First-principles data

Hf–O bond cleavage by HCl in the hafnium silicate cluster model Hf(OSiH3)2(OH)-OSiH3 in aqueous solution, extra explicit H2O: 3, etchant: 1 mol/L, preassociated, pathway: metal binds incoming ligand first by ωB97M-V/C-PCM//B3LYP-D4 (remark: this method missed its lab check; the metal has fewer neighbors than in many solids, so may react far more easily than its film; the metal may hold too few waters; ωB97M-V's barriers on metals are below measured ones; forms with a further bridge, which can be much lower, were left out) -> ΔG‡(25 °C, largest rise from reactants or any earlier minimum) 60.2 kJ/mol, log10 of the Eyring rate constant per bond (s⁻¹) at 25 °C and 1 M preassociated etchant 2.2
the aqueous oxidation of the Si-H bond of SiF3-H by peracetic acid with HF, 3 further explicit waters, etchant at 1 mol/L, its parts already together, multistep oxidation by PBE0-D3(BJ)/SMD//B3LYP-D4 (remark: this method missed its lab check) -> largest free energy barrier at 25 °C measured from the reactants or any preceding on- or off-pathway minimum 67.5 kJ/mol, log10 of the Eyring rate constant per bond (s⁻¹) at 25 °C and 1 M preassociated etchant 1.0
Si-C bond-breaking step in wet etching of low-k SiCOH (modeled by the Si(OH)3-CH3 cluster) by aqueous HF2⁻, 1 M etchant, 4 more waters treated explicitly, associative channel by r2SCAN-D4/SMD//B3LYP-D4 (remark: this method missed its lab check) -> ΔG‡(25 °C, largest rise from reactants or any earlier minimum) 138.7 kJ/mol, log10 of the Eyring rate constant per bond (s⁻¹) at 25 °C and 1 M etchant -11.5
aqueous cleavage of the Si-C bond of Si(OH)3-CH2F (a cluster model of a low-k film, as made or after a plasma) by OH⁻, 1 M etchant, 3 more waters treated explicitly, associative channel by ωB97M-V/SMD//B3LYP-D4 (remark: this method missed its lab check) -> ΔG‡(25 °C, largest rise from reactants or any earlier minimum) 99.6 kJ/mol, log10 of the Eyring rate constant per bond (s⁻¹) at 25 °C and 1 M etchant -4.6, log10 k_Eyring (second order, per bond, k in L mol⁻¹ s⁻¹, dilute limit, 25 °C) -2.4
reaction in water of the HF2⁻ anion with the silicon nitride model compound SiF3-NHSiF3 to break the Si–N bond, 3 added explicit waters, c(etchant) = 1 mol/L, associative path instead of the lowest path located by ωB97M-V/SMD//B3LYP-D4 (remark: this method missed its lab check; ωB97M-V's Si-N barriers are far below those from measured etch rates) -> ΔG‡(25 °C, largest rise from reactants or any earlier minimum) 35.6 kJ/mol
oxidation of the germanium model compound GeH2(GeH3)–GeH3 at its Ge–Ge bond by the HO2⁻ anion in water, 2 additional explicit water molecules, 1 M etchant, single-step oxidation by ωB97M-V/SMD//B3LYP-D4 (remark: this method missed its lab check; ωB97M-V's barriers for Ge and SiGe are far above those from measured etch rates) -> ΔG‡(25 °C, largest rise from reactants or any earlier minimum) 121.8 kJ/mol, log10 of the Eyring rate constant per bond (s⁻¹) at 25 °C and 1 M etchant -8.6, log10 k_Eyring (second order, per bond, k in L mol⁻¹ s⁻¹, dilute limit, 25 °C) -8.6
Al–N bond cleavage in AlCl2(H2O)-NH2 (a cluster model of AlN) by H3PO4 in aqueous solution, extra explicit waters: 3, etchant: 1 M, path: new group binds to the metal first by LC-ωPBE-D3(BJ)/SMD//B3LYP-D4 (remark: this method missed its lab check; the metal has fewer neighbors than in many solids, so may react far more easily than its film; the metal may hold too few waters; ωB97M-V's barriers on metals are below measured ones) -> ΔG‡(25 °C, largest rise from reactants or any earlier minimum) 66.1 kJ/mol, log10 of the Eyring rate constant per bond (s⁻¹) at 25 °C and 1 M etchant 1.2
Si–N bond cleavage in the silicon nitride cluster model Si(NHSiH3)F2-NHSiH3 by HF with HCl in aqueous solution, 3 extra explicit H2O, [preassociated etchant] = 1 M, associative mechanism by LC-ωPBE-D3(BJ)/SMD//B3LYP-D4 (remark: this method missed its lab check; ωB97M-V's Si-N barriers are far below those from measured etch rates) -> ΔG‡(25 °C, largest rise from reactants or any earlier minimum) 61.1 kJ/mol, log10 of the Eyring rate constant per bond (s⁻¹) at 25 °C and 1 M preassociated etchant 2.1
Si–N bond breaking mediated by two HF in the SiCN model compound Si(CH3)(NH2)2-NHSiH3 in water, 3 extra explicit H2O, [preassociated etchant] = 1 M, associative mechanism by r2SCAN-D4/SMD//B3LYP-D4 (remark: this method missed its lab check; probably overstates the barrier, as another protonated group would leave first; ωB97M-V's Si-N barriers are far below those from measured etch rates) -> ΔG‡(25 °C, largest rise from reactants or any earlier minimum) 40.7 kJ/mol, log10 of the Eyring rate constant per bond (s⁻¹) at 25 °C and 1 M preassociated etchant 5.7
the aqueous cleavage of the Al-O bond of Al(OH)F(H2O)-OAl(OH)2(H2O) (a cluster model of Al2O3) by H3PO4, 3 further explicit waters, etchant at 1 mol/L, a path on which the metal first binds the new group by LC-ωPBE-D3(BJ)/SMD//B3LYP-D4 (remark: this method missed its lab check; the metal has fewer neighbors than in many solids, so may react far more easily than its film; the metal may hold too few waters; ωB97M-V's barriers on metals are below measured ones; forms with a further bridge, which can be much lower, were left out) -> ΔG‡(25 °C, largest rise from reactants or any earlier minimum) 60.4 kJ/mol, log10 of the Eyring rate constant per bond (s⁻¹) at 25 °C and 1 M etchant 2.2
aqueous cleavage of the Si-O bond of Si(CH3)2-O in the ring Si(CH3)2O(SiH2O) (a cluster model of a low-k organosilicate) by F⁻, 1 M etchant, 3 more waters treated explicitly, associative channel by r2SCAN-D4/SMD//B3LYP-D4 (remark: this method missed its lab check) -> ΔG‡(25 °C, largest rise from reactants or any earlier minimum) 32.9 kJ/mol, log10 of the Eyring rate constant per bond (s⁻¹) at 25 °C and 1 M etchant 7.0
Si–N bond cleavage in the silicon nitride cluster model Si(NHSiH3)(NH2)2-NHSiH3 by HF with H3PO4 in aqueous solution, 3 extra explicit H2O, [preassociated etchant] = 1 M, associative mechanism by LC-ωPBE-D3(BJ)/SMD//B3LYP-D4 (remark: this method missed its lab check; probably overstates the barrier, as another protonated group would leave first; ωB97M-V's Si-N barriers are far below those from measured etch rates) -> ΔG‡(25 °C, largest rise from reactants or any earlier minimum) 34.1 kJ/mol, log10 of the Eyring rate constant per bond (s⁻¹) at 25 °C and 1 M preassociated etchant 6.8
solution-phase Si-Si bond oxidation of Si(SiH3)(OH)2-SiH3 (Si cluster model, oxidizer: HOCl, solvent: water), 3 additional explicit water molecules, 1 M etchant, single-step oxidation by LC-ωPBE-D3(BJ)/SMD//B3LYP-D4 (remark: this method missed its lab check; only the oxidant's O transfer was searched, and its Cl transfer may be much faster) -> ΔG‡(25 °C, largest rise from reactants or any earlier minimum) 76.4 kJ/mol, log10 of the Eyring rate constant per bond (s⁻¹) at 25 °C and 1 M etchant -0.6
Al–P bond cleavage in Al(OH)2(H2O)-PH2 (a cluster model of AlP) by H3PO4 in aqueous solution, 3 additional explicit H₂O, etchant at 1 mol L⁻¹, alternative pathway (direct, no adduct) rather than the lowest found by r2SCAN-D4/SMD//B3LYP-D4 (remark: this method missed its lab check; the vibrations don't confirm a saddle; the metal has fewer neighbors than in many solids, so may react far more easily than its film; the metal may hold too few waters; ωB97M-V's barriers on metals are below measured ones) -> ΔG‡(25 °C, largest rise from reactants or any earlier minimum) 28.6 kJ/mol
the aqueous oxidation of the Si-Si bond of Si(OH)3-Si(SiH3)(GeH3)2 (a cluster model of SiGe) by HO2⁻, 3 further explicit waters, etchant at 1 mol/L, multistep oxidation by r2SCAN-D4/SMD//B3LYP-D4 (remark: this method missed its lab check) -> ΔG‡(25 °C, largest rise from reactants or any earlier minimum) 42.8 kJ/mol, log10 of the Eyring rate constant per bond (s⁻¹) at 25 °C and 1 M etchant 5.3
aqueous cleavage of the Si-C bond of SiF3-C2H5 (a cluster model of a low-k film, as made or after a plasma) by OH⁻, 3 added explicit waters, c(etchant) = 1 mol/L, associative path instead of the lowest path located by ωB97M-V/SMD//B3LYP-D4 (remark: this method missed its lab check) -> ΔG‡(25 °C, largest rise from reactants or any earlier minimum) 146.7 kJ/mol
aqueous MoO2(OH)-OMoO2OH + HF + H3O⁺ reaction (Mo–O cleavage, MoO3 cluster model), alternative to the lowest reaction path found, bond from metal to entering group formed first, 3 extra explicit waters, c(etchant) = 1 mol/L, etchant fragments already together by ωB97M-V/SMD//B3LYP-D4 (remark: this method missed its lab check; the metal has fewer neighbors than in many solids, so may react far more easily than its film; the metal may hold too few waters; ωB97M-V's barriers on metals are below measured ones; forms with a further bridge, which can be much lower, were left out) -> ΔG‡(25 °C, largest rise from reactants or any earlier minimum) 35.9 kJ/mol
the aqueous cleavage of the Si-C bond of SiF3-CH3 (a cluster model of a low-k organosilicate) by water, 1 further explicit water, in pure water, an alternative to the lowest path found, associative path by ωB97M-V/SMD//B3LYP-D4 (remark: this method missed its lab check; a structure keeps a stray imaginary mode) -> ΔG‡(25 °C, largest rise from reactants or any earlier minimum) 164.2 kJ/mol
aqueous-phase scission of the gallium–nitrogen bond in GaF2(H2O)-NHGa(OH)2(H2O) (a molecular model for GaN) by the OH⁻ ion, 3 more waters included explicitly, 1 mol dm⁻³ etchant, proceeds by hydrolysis by LC-ωPBE-D3(BJ)/SMD//B3LYP-D4 (remark: this method missed its lab check; the metal has fewer neighbors than in many solids, so may react far more easily than its film; the metal may hold too few waters; ωB97M-V's barriers on metals are below measured ones; forms with a further bridge, which can be much lower, were left out) -> ΔG‡(25 °C, largest rise from reactants or any earlier minimum) 53.0 kJ/mol, log10 of the Eyring rate constant per bond (s⁻¹) at 25 °C and 1 M etchant 3.5
Ge–Si oxidation by ClO⁻(aq) in SiGe modeled as the GeH2(OH)-SiH3 cluster, 1 M etchant, 3 extra explicit solvent waters, competing path to the lowest found, oxidation in multiple steps by PBE0-D3(BJ)/SMD//B3LYP-D4 (remark: this method missed its lab check; only the oxidant's O transfer was searched, and its Cl transfer may be much faster; ωB97M-V's barriers for Ge and SiGe are far above those from measured etch rates) -> ΔG‡(25 °C, largest rise from reactants or any earlier minimum) 40.5 kJ/mol
hydrolytic cleavage of the tantalum–oxygen bond of the Ta2O5 model compound TaO(OH)2-OTaO(OH)2 by H2O in an aqueous medium, no extra explicit H2O, [etchant] = 1 M, hydrolytic pathway by r2SCAN-D4/SMD//B3LYP-D4 (remark: this method missed its lab check; the metal has fewer neighbors than in many solids, so may react far more easily than its film; the metal may hold too few waters; ωB97M-V's barriers on metals are below measured ones; forms with a further bridge, which can be much lower, were left out) -> ΔG‡(25 °C, largest rise from reactants or any earlier minimum) 46.3 kJ/mol, log10 of the per-bond transition state theory rate in s⁻¹ at 25 °C in pure H2O 4.7
the aqueous cleavage of the Si-N bond of SiF3-N(SiH3)2 (a cluster model of silicon nitride) by HF, 4 further explicit waters, etchant at 1 mol/L, associative path by PBE0-D3(BJ)/SMD//B3LYP-D4 (remark: this method missed its lab check; rough, as its top isn't a saddle; ωB97M-V's Si-N barriers are far below those from measured etch rates) -> ΔG‡(25 °C, largest rise from reactants or any earlier minimum) 37.1 kJ/mol, log10 of the Eyring rate constant per bond (s⁻¹) at 25 °C and 1 M etchant 6.3
Ge–Si bond cleavage in Ge(SiH3)3-SiH3 (a cluster model of SiGe) by aqueous F⁻ in the presence of NH4⁺, direct reaction with 1 molar preassociated etchant, no adduct formed, 3 added explicit waters, not the lowest path identified by ωB97M-V/C-PCM//B3LYP-D4 (remark: this method missed its lab check; ωB97M-V's barriers for Ge and SiGe are far above those from measured etch rates) -> ΔG‡(25 °C, largest rise from reactants or any earlier minimum) 201.1 kJ/mol
aqueous Sc(OH)2(H2O)-OSc(OH)2(H2O) + H2O2 reaction (Sc–O cleaved, etchant O–O bond preserved, Sc2O3 cluster model), +3 explicit H₂O, c(etchant) = 1 mol/L, metal first coordinates the entering group, alternative to the most favorable path found by ωB97M-V/SMD//B3LYP-D4 (remark: this method missed its lab check; the metal has fewer neighbors than in many solids, so may react far more easily than its film; the metal may hold too few waters; ωB97M-V's barriers on metals are below measured ones; forms with a further bridge, which can be much lower, were left out) -> ΔG‡(25 °C, largest rise from reactants or any earlier minimum) 52.1 kJ/mol
water attack on the Si-O bond of Si(CF3)(OH)2-OSiH3 that cleaves it with H3PO4 assistance, in aqueous solution (cluster model of a low-k dielectric or silane monolayer), 3 added explicit waters, c(etchant) = 1 mol/L, associative path instead of the lowest path located by ωB97M-V/C-PCM//B3LYP-D4 (remark: this method missed its lab check) -> ΔG‡(25 °C, largest rise from reactants or any earlier minimum) 59.0 kJ/mol
aqueous oxidation of the Si-H bond of SiH2(CH3)-H (a cluster model of hydrogen-rich SiC or SiCO) by HO2⁻, 3 additional explicit water molecules, 1 M etchant, stepwise oxidation by LC-ωPBE-D3(BJ)/SMD//B3LYP-D4 (remark: this method missed its lab check) -> ΔG‡(25 °C, largest rise from reactants or any earlier minimum) 108.7 kJ/mol, log10 of the Eyring rate constant per bond (s⁻¹) at 25 °C and 1 M etchant -6.3
HF/H3PO4-driven aqueous cleavage of the Si-O bond in the SiO_xN_y model cluster Si(NH2)3-OSiH3, 3 extra explicit H2O, [preassociated etchant] = 1 M, associative mechanism by LC-ωPBE-D3(BJ)/SMD//B3LYP-D4 (remark: this method missed its lab check; probably overstates the barrier, as another protonated group would leave first; a deeper minimum may come first, from which it would be higher) -> ΔG‡(25 °C, largest rise from reactants or any earlier minimum) 102.3 kJ/mol, log10 of the Eyring rate constant per bond (s⁻¹) at 25 °C and 1 M preassociated etchant -5.1
aqueous H2O2 etching of the Hf-O bond in a Hf(OH)3-OY(OH)2(H2O) cluster modelling doped or mixed HfO2 (O-O bond of H2O2 not broken), extra explicit waters: 3, etchant: 1 M, path: new group binds to the metal first by ωB97M-V/C-PCM//B3LYP-D4 (remark: this method missed its lab check; the metal has fewer neighbors than in many solids, so may react far more easily than its film; the metal may hold too few waters; ωB97M-V's barriers on metals are below measured ones; forms with a further bridge, which can be much lower, were left out) -> ΔG‡(25 °C, largest rise from reactants or any earlier minimum) 66.8 kJ/mol, log10 of the Eyring rate constant per bond (s⁻¹) at 25 °C and 1 M etchant 1.1
aqueous-phase Ge–N bond scission by F⁻ in the model cluster GeF3-NH2 for the oxidised surface of germanium nitride, 1 M etchant, 3 more waters treated explicitly, associative channel by ωB97M-V/C-PCM//B3LYP-D4 (remark: this method missed its lab check) -> ΔG‡(25 °C, largest rise from reactants or any earlier minimum) 66.6 kJ/mol, log10 of the Eyring rate constant per bond (s⁻¹) at 25 °C and 1 M etchant 1.1
the aqueous cleavage of the Si-O bond of Si(OSiH3)(CH3)2-OSiH3 (a cluster model of a low-k organosilicate) by HF with HCl, 3 further explicit waters, etchant at 1 mol/L, its parts already together, associative path by PBE0-D3(BJ)/SMD//B3LYP-D4 (remark: this method missed its lab check) -> ΔG‡(25 °C, largest rise from reactants or any earlier minimum) 83.5 kJ/mol, log10 of the Eyring rate constant per bond (s⁻¹) at 25 °C and 1 M preassociated etchant -1.8
the aqueous cleavage of the Sn-O bond of Sn(OH)3-OSn(OH)3 (a cluster model of SnO2) by acid hydrolysis with H3O⁺, 6 further explicit waters, etchant at 1 mol/L, hydrolysis by ωB97M-V/SMD//B3LYP-D4 (remark: this method missed its lab check; the metal has fewer neighbors than in many solids, so may react far more easily than its film; the metal may hold too few waters; ωB97M-V's barriers on metals are below measured ones; forms with a further bridge, which can be much lower, were left out) -> ΔG‡(25 °C, largest rise from reactants or any earlier minimum) 62.2 kJ/mol, log10 of the Eyring rate constant per bond (s⁻¹) at 25 °C and 1 M etchant 1.9
Ti–O bond cleavage in the titanium silicate cluster model Ti(OSiH3)2(OH)–OSiH3 by HF with H3O⁺ in aqueous solution, extra explicit H2O: 3, etchant: 1 mol/L, preassociated, pathway: metal binds incoming ligand first by ωB97M-V/C-PCM//B3LYP-D4 (remark: this method missed its lab check; the metal has fewer neighbors than in many solids, so may react far more easily than its film; the metal may hold too few waters; ωB97M-V's barriers on metals are below measured ones; forms with a further bridge, which can be much lower, were left out) -> ΔG‡(25 °C, largest rise from reactants or any earlier minimum) 37.2 kJ/mol, log10 of the Eyring rate constant per bond (s⁻¹) at 25 °C and 1 M preassociated etchant 6.3